## Ti$_3$MoSi$_4$ (titanium molybdenum silicide) (space group Pmmm, no. 47)
r2SCAN meta-GGA results
D(E) averaged from about 0.2 eV below to about 0.2 eV above E$_F$: 0.544 states/eV per atom

## rocksalt silicon carbide (space group Fm$\bar{3}$m, no. 225)
PBE+D3(BJ) results
D(E) averaged from about 0.2 eV below to about 0.2 eV above E$_F$: 0.136 states/eV per atom

## Cu$_2$GaAl$_2$ intermetallic (space group P3m1, no. 156), at 8 GPa
DFT (PBEsol) results
D(E) averaged from about 0.2 eV below to about 0.2 eV above E$_F$: 0.257 states/eV per atom

## CoFe (space group Pm-3m)
DFT (PBE) results
D(E) averaged from about 0.2 eV below to about 0.2 eV above E$_F$: 0.723 states/eV per atom
average Fermi velocity: 3.472 10⁵ m/s
spin polarization ratio near the Fermi energy: -62.24 %
maximum local spin moment: 2.716 μ_B
measured: ordered moment 3 μB (B2, for Fe, ordered alloy, approximate value, polarised neutron diffraction)